PBEsol run on RbInBiH (rubidium indium bismuth hydride) (R3m, #160) finished: heat of formation = -0.21 eV per atom
PBEsol run on ordered ZnS0.25Se0.5Te0.25 (I-42m, #121) finished: C13 = 52.10 GPa, C33 = 87.48 GPa, C44 = 39.64 GPa, Poisson's ratio (Hill) = 0.305, vL (polycrystal) = 4.403 km s⁻¹, isotropic aggregate VS = 2.333 km s⁻¹
PET-OMAD-S (machine-learned potential) run on V6RhGa intermetallic (Pm-3, #200) finished: heat of formation = -0.28 eV per atom
rSCAN run on PdTe (palladium telluride) (P63mc, #186) finished: density of states N(E) averaged over approximately EF ± 0.2 eV = 0.823 states/eV per atom, energy per atom referenced to the P63/mmc structure = 204.2 meV atom⁻¹
CHGNet 0.3.0 (machine-learned potential) run on 36H-SiC, ε_biax = -1.5% in the (0001) plane finished: strain energy Es = 4.674 meV atom⁻¹, ⟨σ∥⟩ (tension positive) = -5.480 GPa
r2SCAN run on La2Ni3Pd4 intermetallic (Fmmm, #69), fixed La2Pt3Pd4 cell finished: mean nearest-neighbour distance = 2.739 Å, mean distance d_avg of the 8 nearest atoms from the Ni site = 2.674 Å
r2SCAN+D3(BJ) run on ordered SnS0.2Se1.6Te0.2 (P3m1, #156), fixed Pt5SSe8Te cell finished: computed energy gap = 0.00 eV
r2SCAN+SOC run on LaMnGe (lanthanum manganese germanide) (P4/nmm, #129), -1% strain applied along the [001] axis finished: magnetization M = 1.09 Bohr magnetons per atom